Simulation summary

gas-phase reaction TaCl → Ta + Cl by a collision-limit estimate on ωB97M(2)//PBE0-D3(BJ) (remark: not checked against measurements; spin-orbit coupling is treated only roughly; a ground state's spin is unsure; the program warned about an electronic state) => log10 of an upper bound on the high-pressure rate constant in s⁻¹ (200 °C) -30.1, log10 of an upper bound on the high-pressure rate constant in s⁻¹ (300 °C) -22.3, log10 of an upper bound on the high-pressure rate constant in s⁻¹ (400 °C) -16.8
an isolated pair of neutral P and Ti atoms, lowest electronic state found by scalar-relativistic r2SCAN => highest occupied orbital energy (0.45 Å apart) -3.10 eV, highest occupied orbital energy (0.5 Å apart) -3.64 eV, highest occupied orbital energy (0.6 Å apart) -4.82 eV, highest occupied orbital energy (0.7 Å apart) -4.52 eV, highest occupied orbital energy (0.8 Å apart) -3.77 eV, highest occupied orbital energy (0.9 Å apart) -3.40 eV